- gaseous AlH3(C2H4), name: (ethylene)trihydridoaluminium: ωB97X-D3(BJ) charge on the Al atom from Hirshfeld population analysis (HPA) 0.32 e, Hirshfeld partial charge of each terminal H ligand at the Al center -0.18 e, ethylene ligand charge (Hirshfeld) 0.19 e
- gaseous AlHF2⁻, doublet, anion of: difluorohydridoaluminium: ωB97X-D3(BJ) charge on the Al atom from Hirshfeld population analysis (HPA) 0.03 e, charge on the H atom from Hirshfeld population analysis (HPA) -0.24 e, Hirshfeld atomic charge of each F -0.40 e, Hirshfeld ρ_s(Al) 0.83, Hirshfeld ρ_s(H) 0.08, unpaired spin population on each fluorine from Hirshfeld analysis 0.04
- gaseous AlO(OH)⁺, doublet, cation of: hydroxooxoaluminium: ωB97X-D3(BJ) charge on the Al atom from Hirshfeld population analysis (HPA) 1.22 e, Hirshfeld charge of the lone O atom attached to the central Al atom -0.14 e, total Hirshfeld charge on the hydroxido ligand -0.09 e, Hirshfeld ρ_s(Al) 0.07, Hirshfeld N_α − N_β for the terminal O on the central Al 0.93, spin population (Hirshfeld) of the hydroxido ligand 0.00
- gaseous AlH2(SMe)⁺, doublet, cation of: dihydrido(methanethiolato)aluminium: ωB97X-D3(BJ) charge on the Al atom from Hirshfeld population analysis (HPA) 0.69 e, Hirshfeld partial charge of each terminal H ligand at the Al center -0.10 e, Hirshfeld charge on the methanethiolato ligand 0.52 e, Hirshfeld ρ_s(Al) 0.05, Hirshfeld spin density on each terminal H of the central Al atom 0, Hirshfeld spin population on the methanethiolato ligand 0.95
- gaseous Al(OSiH3)⁺, doublet, cation of: (siloxo)aluminium: ωB97X-D3(BJ) charge on the Al atom from Hirshfeld population analysis (HPA) 1.07 e, Hirshfeld charge on the siloxo ligand -0.07 e, Hirshfeld ρ_s(Al) 0.93, Hirshfeld spin population on the siloxo ligand 0.07
- gaseous Al(tBu)3⁻, doublet, anion of: tris(tert-butyl)aluminium: ωB97X-D3(BJ) charge on the Al atom from Hirshfeld population analysis (HPA) 0.20 e, Hirshfeld charge on each tert-butyl ligand -0.40 e, Hirshfeld ρ_s(Al) 0.63, Hirshfeld spin population on each tert-butyl ligand 0.12
- gaseous AlHBr⁻, singlet, anion of: bromohydridoaluminium: ωB97X-D3(BJ) charge on the Al atom from Hirshfeld population analysis (HPA) -0.26 e, charge on the H atom from Hirshfeld population analysis (HPA) -0.27 e, charge on the Br atom from Hirshfeld population analysis (HPA) -0.47 e
- gaseous AlCl2(PH3)⁻, singlet, in loosely held pieces, anion of: dichloro(phosphine)aluminium: ωB97X-D3(BJ) charge on the Al atom from Hirshfeld population analysis (HPA) -0.12 e, Hirshfeld atomic charge of each Cl -0.41 e
- gaseous AlMe(iBu)⁺, singlet, cation of: isobutyl(methyl)aluminium: ωB97X-D3(BJ) charge on the Al atom from Hirshfeld population analysis (HPA) 0.76 e, net Hirshfeld charge on the Me ligand -0.03 e, Hirshfeld charge on the isobutyl ligand 0.27 e
- gaseous AlMe2(OEt)⁺, doublet, cation of: ethoxodimethylaluminium: ωB97X-D3(BJ) charge on the Al atom from Hirshfeld population analysis (HPA) 0.77 e, lowest sum of Hirshfeld atomic charges over one CH3 ligand 0.03 e, maximum Hirshfeld charge on a single methyl ligand 0.29 e, net Hirshfeld charge on the ethoxide ligand -0.08 e, Hirshfeld ρ_s(Al) 0.10, lowest Hirshfeld spin population among the CH3 ligands 0.15
- gaseous AlPhCl⁺, singlet, cation of: chloro(phenyl)aluminium: ωB97X-D3(BJ) charge on the Al atom from Hirshfeld population analysis (HPA) 0.89 e, Hirshfeld charge on the phenyl ligand 0.15 e, charge on the Cl atom from Hirshfeld population analysis (HPA) -0.04 e
- gaseous AlMe(NMe2)2, name: bis(dimethylamido)(methyl)aluminium: ωB97X-D3(BJ) charge on the Al atom from Hirshfeld population analysis (HPA) 0.57 e, net Hirshfeld charge on the Me ligand -0.18 e, sum of Hirshfeld atomic charges within each NMe2 ligand -0.19 e
- gaseous AlCl(OH)2⁻, doublet, anion of: chlorodihydroxoaluminium: ωB97X-D3(BJ) charge on the Al atom from Hirshfeld population analysis (HPA) 0.14 e, charge on the Cl atom from Hirshfeld population analysis (HPA) -0.41 e, Hirshfeld group charge of each hydroxido ligand -0.37 e, Hirshfeld ρ_s(Al) 0.80, Hirshfeld ρ_s(Cl) 0.08, Hirshfeld N_α − N_β for each hydroxo ligand 0.06
- gaseous AlO2⁺, singlet, rearranged, cation of: aluminium dioxide: ωB97X-D3(BJ) (remark: a ground state's spin is unsure) charge on the Al atom from Hirshfeld population analysis (HPA) 1.05 e, Hirshfeld atomic charge of each O -0.02 e
- gaseous AlMe(NMe3), name: methyl(trimethylamine)aluminium: ωB97X-D3(BJ) charge on the Al atom from Hirshfeld population analysis (HPA) 0.03 e, net Hirshfeld charge on the Me ligand -0.27 e, Hirshfeld charge on the trimethylamine ligand 0.24 e
- gaseous Al(iPr)3⁺, doublet, cation of: triisopropylaluminium: ωB97X-D3(BJ) charge on the Al atom from Hirshfeld population analysis (HPA) 0.62 e, least positive Hirshfeld charge on one isopropyl ligand -0.01 e, most positive Hirshfeld charge on one isopropyl ligand 0.40 e, Hirshfeld ρ_s(Al) 0.12, lowest Hirshfeld spin population on one isopropyl ligand 0.07, highest Hirshfeld spin population on one isopropyl ligand 0.76
- gaseous AlH(nPr), name: hydrido(propyl)aluminium: ωB97X-D3(BJ) charge on the Al atom from Hirshfeld population analysis (HPA) 0.32 e, Hirshfeld charge of the lone H atom attached to the central Al atom -0.17 e, Hirshfeld charge on the propyl ligand -0.16 e, Hirshfeld ρ_s(Al) 0.79, Hirshfeld N_α − N_β for the terminal H on the central Al 0.08, Hirshfeld spin population on the propyl ligand 0.13
- gaseous AlF(OH)2⁻, doublet, anion of: fluorodihydroxoaluminium: ωB97X-D3(BJ) charge on the Al atom from Hirshfeld population analysis (HPA) 0.13 e, charge on the F atom from Hirshfeld population analysis (HPA) -0.39 e, q_min (Hirshfeld, one OH ligand) -0.38 e, most positive Hirshfeld partial charge on a single hydroxide ligand -0.36 e, Hirshfeld ρ_s(Al) 0.80, Hirshfeld ρ_s(F) 0.04
- gaseous AlMe3(NHMe2), name: (dimethylamine)trimethylaluminium: ωB97X-D3(BJ) charge on the Al atom from Hirshfeld population analysis (HPA) 0.42 e, sum of Hirshfeld atomic charges within each CH3 ligand -0.25 e, Hirshfeld charge on the dimethylamine ligand 0.33 e
- gaseous AlH(NMe2)⁺, singlet, cation of: (dimethylamido)hydridoaluminium: ωB97X-D3(BJ) charge on the Al atom from Hirshfeld population analysis (HPA) 0.97 e, Hirshfeld charge of the lone H atom attached to the central Al atom -0.04 e, partial charge of the N(CH₃)₂ ligand by Hirshfeld partitioning 0.07 e
- gaseous AlFCl2⁻, doublet, anion of: dichlorofluoroaluminium: ωB97X-D3(BJ) charge on the Al atom from Hirshfeld population analysis (HPA) 0.13 e, charge on the F atom from Hirshfeld population analysis (HPA) -0.38 e, Hirshfeld atomic charge of each Cl -0.38 e, Hirshfeld ρ_s(Al) 0.79, Hirshfeld ρ_s(F) 0.05, unpaired spin population on each chlorine from Hirshfeld analysis 0.08
- gaseous AlBr3(PMe3)⁻, doublet, anion of: tribromo(trimethylphosphine)aluminium: ωB97X-D3(BJ) charge on the Al atom from Hirshfeld population analysis (HPA) 0.07 e, Hirshfeld atomic charge of each Br -0.37 e, Hirshfeld charge on the trimethylphosphine ligand 0.05 e, Hirshfeld ρ_s(Al) 0.61, unpaired spin population on each bromine from Hirshfeld analysis 0.12, spin population on PMe₃ (Hirshfeld) 0.01
- gaseous Al(OEt)3⁻, doublet, anion of: triethoxoaluminium: ωB97X-D3(BJ) charge on the Al atom from Hirshfeld population analysis (HPA) 0.24 e, Hirshfeld charge on each ethoxo ligand -0.41 e, Hirshfeld ρ_s(Al) 0.73, Hirshfeld spin population on each ethoxo ligand 0.09
- gaseous AlBrI2⁺, doublet, cation of: bromodiiodoaluminium: ωB97X-D3(BJ) charge on the Al atom from Hirshfeld population analysis (HPA) 0.51 e, charge on the Br atom from Hirshfeld population analysis (HPA) 0.00 e, Hirshfeld atomic charge of each I 0.24 e, Hirshfeld ρ_s(Al) 0.01, Hirshfeld ρ_s(Br) 0.00, unpaired spin population on each iodine from Hirshfeld analysis 0.50
- gaseous AlH3(PMe3), name: trihydrido(trimethylphosphine)aluminium: ωB97X-D3(BJ) charge on the Al atom from Hirshfeld population analysis (HPA) 0.19 e, Hirshfeld partial charge of each terminal H ligand at the Al center -0.19 e, Hirshfeld charge on the trimethylphosphine ligand 0.38 e
- gaseous AlMe(PH3), name: methyl(phosphine)aluminium: ωB97X-D3(BJ) charge on the Al atom from Hirshfeld population analysis (HPA) 0.12 e, net Hirshfeld charge on the Me ligand -0.26 e, q_Hirshfeld(PH3) 0.14 e
- gaseous AlMe2Br⁻, doublet, anion of: bromodimethylaluminium: ωB97X-D3(BJ) charge on the Al atom from Hirshfeld population analysis (HPA) 0.08 e, sum of Hirshfeld atomic charges within each CH3 ligand -0.34 e, charge on the Br atom from Hirshfeld population analysis (HPA) -0.40 e, Hirshfeld ρ_s(Al) 0.75, Hirshfeld spin population per CH3 ligand 0.09, Hirshfeld ρ_s(Br) 0.07
- gaseous AlCl2(NCO), name: dichloro(isocyanato)aluminium: ωB97X-D3(BJ) charge on the Al atom from Hirshfeld population analysis (HPA) 0.64 e, Hirshfeld atomic charge of each Cl -0.18 e, Hirshfeld charge on the isocyanato ligand -0.27 e
- gaseous AlMe2I⁺, doublet, cation of: iododimethylaluminium: ωB97X-D3(BJ) charge on the Al atom from Hirshfeld population analysis (HPA) 0.66 e, sum of Hirshfeld atomic charges within each CH3 ligand -0.06 e, charge on the I atom from Hirshfeld population analysis (HPA) 0.45 e, Hirshfeld ρ_s(Al) 0.02, Hirshfeld spin population per CH3 ligand 0.03, Hirshfeld ρ_s(I) 0.93
- gaseous AlMeF2⁺, doublet, cation of: difluoro(methyl)aluminium: ωB97X-D3(BJ) charge on the Al atom from Hirshfeld population analysis (HPA) 1.02 e, net Hirshfeld charge on the Me ligand 0.41 e, Hirshfeld atomic charge of each F -0.22 e, Hirshfeld ρ_s(Al) 0.19, spin population on the CH₃ ligand from Hirshfeld analysis 0.74, unpaired spin population on each fluorine from Hirshfeld analysis 0.04
- gaseous AlH(nBu)⁻, singlet, anion of: butylhydridoaluminium: ωB97X-D3(BJ) charge on the Al atom from Hirshfeld population analysis (HPA) -0.29 e, Hirshfeld charge of the lone H atom attached to the central Al atom -0.26 e, Hirshfeld charge on the butyl ligand -0.45 e
- gaseous AlEt⁺, doublet, cation of: ethylaluminium: ωB97X-D3(BJ) charge on the Al atom from Hirshfeld population analysis (HPA) 0.81 e, Hirshfeld charge of the ethyl ligand 0.19 e, Hirshfeld ρ_s(Al) 0.57, spin population (Hirshfeld) of the ethyl fragment 0.43